1. Bi2PdPt2 in No. 166: PBEsol (remark: without LO-TO splitting) highest zone-center phonon 167 cm-1
2. Sn3GeS6Se2 in P3m1: rVV10 (remark: without LO-TO splitting) highest zone-center phonon 330 cm-1